We ran SCAN+rVV10 on the (010) surface of MnFe6Al5 in Cmmm (12.0 Å film) (remark: doubtful: it includes the strain energy of another functional's geometry) and found that its surface energy is 2.12 J/m2.
When the (0001) surface of Zr3NO in No. 148 (20.8 Å film) is calculated with r2SCAN, the surface energy is 1.79 J/m2.